Calculated properties

PBEsol gives CrAu5 in C2/m a density of states within about 0.4 eV of the Fermi level of 0.440 states/eV per atom and a largest spin moment on one atom of 3.332 μB.
SevenNet-0 (machine-learned potential) gives orthorhombic Co5Ni in Cmmm, #65 (-0.8% axial strain in the [100] direction) a volume of 11 Å³ per atom.